Compound; Symmetry; Method; Result
Rb₃ThCl₇; No. 8; HSE; "calculated least direct gap 5.84 eV; calculated band gap with spin-orbit coupling 5.76 eV; calculated least direct gap with spin-orbit coupling 5.79 eV"
C₄H₆O₂N₂; No. 14; HSE; "calculated least direct gap 6.19 eV; calculated band gap with spin-orbit coupling 5.85 eV"